First-principles data

Formula & Symmetry & System & Theory & Remark & Result \\
\hline
hexagonal Rb2Zn3N2Te & P6/mmm, no. 191 & - & HSE06@PBE & - & theoretical lowest direct bandgap 1.455 eV \\
tetragonal CeLaCo2Si2 & P4mm, no. 99 & - & DFT (PBEsol) & - & formation energy -0.7 eV atom⁻¹ \\
cubic ordered Cd0.25Zn0.75Te & P-43m, no. 215 & - & DFT (PBEsol) & - & directional harmonic mean hole mass ⟨1/mh*⟩⁻¹ 0.175 m_e; Voigt–Reuss–Hill shear modulus 20.64 GPa; E_VRH 54.10 GPa; elastic constant C11 65.44 GPa; elastic constant C12 38.68 GPa \\
ScCu2InO4 & C2/m & - & PBEsol+U & - & electron effective mass 0.47 m_e \\
rhombohedral Hf3Nb2N5 & R-3m, no. 166 & 6 GPa & DFT (LDA) & - & electronic density of states near the Fermi level (within about 0.2 eV) 0.319 states/eV per atom \\
cubic Ba2SnTiO6 & Fm-3m, no. 225 & biaxially strained by -2% in the (001) plane & rigid-ion Morse (force field) & - & volume per atom 13 Å3/atom \\
orthorhombic PtCuAl4 & Cmmm, no. 65 & 12 GPa & DFT (PBEsol) & - & electronic density of states near the Fermi level (within about 0.2 eV) 0.320 states/eV per atom \\
trigonal AgSbCl2I2 & P3m1, no. 156 & - & PBE+D3(BJ) & - & formation energy -0.5 eV atom⁻¹ \\
rhombohedral NiAg & R-3m, no. 166 & +1.5% [0001] uniaxial strain & WC & - & theoretical VBM–CBM gap 0.0 eV \\
tetragonal Al4As3PO16 & I-4, no. 82 & +1.5% [001] uniaxial strain & DFT (PBE) & - & mean ε_trans -0.552 % \\
1T-HfSe2 & P-3m1 & +1% biaxial strain in the (0001) plane, other dimensions held & PBE+D3(BJ) & - & electron effective mass 0.44 m_e \\
cubic SrF2 & Fm-3m, no. 225 & biaxially strained by +1.6% in the (110) plane & GW (G0W0 from PBE) & - & theoretical lowest direct bandgap 10.18 eV \\
hexagonal ordered Ge0.75Si0.25 & P-6m2, no. 187 & - & GFN1-xTB (tight binding) & without LO-TO splitting & highest-frequency Γ mode without LO–TO splitting 371 cm^-1 \\
monoclinic HfMoV2S8 & P2/m, no. 10 & - & MACE-MPA-0 (machine-learned potential) & without LO-TO splitting & highest-frequency Γ mode without LO–TO splitting 374 cm^-1 \\
PbSi3C4 & P3m1 & -0.75% uniaxial strain along [11-20] & MACE-MPA-0 (machine-learned potential) & - & elastic strain energy 0.627 meV atom⁻¹; uniaxial stress (tension positive) -2.158 GPa \\
h-WO3 & P6/mmm, no. 191 & - & DFT (PBEsol) & - & Voigt–Reuss–Hill shear modulus 116.3 GPa; E_VRH 288.6 GPa; elastic constant C11 388.5 GPa; elastic constant C12 91.57 GPa; elastic constant C13 32.36 GPa \\